First-principles data

[PBEsol] orthorhombic HfIr (Pmma): cell volume per atom = 17.1 Å^3/atom